{"compound": "marcasite-type MnSb2", "space_group": "Pnnm", "method": "DFT (r2SCAN)", "plasma frequency [eV]": 3.34, "rms Fermi velocity [×10⁵ m/s]": 5.38, "resistivity times mean free path [×10⁻¹⁶ Ω m²]": 25.2, "lowest plasma frequency [eV]": 2.29, "highest plasma frequency [eV]": 4.51, "resistivity times mean free path along best axis [×10⁻¹⁶ Ω m²]": 15.3}
{"compound": "orthorhombic IrMo2Nb3", "space_group": "Cmmm, No. 65", "method": "DFT (r2SCAN)", "plasma frequency [eV]": 4.85, "rms Fermi velocity [×10⁵ m/s]": 5.87, "resistivity times mean free path [×10⁻¹⁶ Ω m²]": 13.0, "lowest plasma frequency [eV]": 4.51, "highest plasma frequency [eV]": 5.03, "resistivity times mean free path along best axis [×10⁻¹⁶ Ω m²]": 11.8}
{"compound": "monoclinic diiodine pentoxide (I2O5)", "space_group": "P21/c, No. 14", "method": "DFT (r2SCAN)", "hole mass (at 4° from the normal to the bc plane) [m_e]": 2.6, "hole mass (along b) [m_e]": 5.2, "hole mass (at 4° from c) [m_e]": 12}
{"compound": "orthorhombic AuPdNb6", "space_group": "Cmmm, No. 65", "method": "DFT (r2SCAN)", "plasma frequency [eV]": 4.66, "rms Fermi velocity [×10⁵ m/s]": 4.14, "resistivity times mean free path [×10⁻¹⁶ Ω m²]": 10.3, "lowest plasma frequency [eV]": 4.55, "highest plasma frequency [eV]": 4.73, "resistivity times mean free path along best axis [×10⁻¹⁶ Ω m²]": 10.1}